Task: estimate the r²SCAN result for HfPt₂Cu (space group I4/mmm, No. 139).
Answer: V/N 15.5 Å3/atom

Q: What does PET-OMat-S (machine-learned potential) give for Li₃UO₄ (space group I4/mmm, No. 139) (+1% strain applied along the [100] axis)?
A: The V/N is 10.7 Å3/atom.

Task: estimate the PBEsol result for CsZnScF₆ (space group P312, No. 149).
Answer: V/N 18.5 Å3/atom

Task: estimate the r2SCAN+rVV10 result for PdAu₂Zn (space group P4mm, No. 99).
Answer: V/N 15.7 Å3/atom